Simulation summary

Crystal  Method  Result
O/Pt(111) (100 L O₂ at 300 K)  kinetic Monte Carlo on BEEF-vdW (VASP)  oxygen coverage 0.02 ML
carbon dopant replacing germanium at film site 1, next to 3 Ge and 1 Si atoms, in sample 17 of an amorphous Ti₀.₅₀(Si,Ge)0.50 contact to Si₀.₅Ge₀.₅  HSE06 + spin-orbit coupling  segregation energy from the bulk 0.277 eV; shift of the electron barrier -0.136 eV
N hopping along NH(for O)-Si⁴⁺-CH2(for O) at a Si(110)/SiO2 interface, model A (around 19: Si-O-Si 139° and 147°) at -1.2% strain  PET-MAD (a learned potential)  energy change in the hop -0.797 eV; migration barrier 1.18 eV
P diffusion via the O–Si⁴⁺–(CH₂)_O path at the Si(111)/SiO₂ interface (model A, site 36, ∠Si–O–Si = 159°, 132°)  HSE  energy change in the hop 0.0636 eV; migration barrier 2.90 eV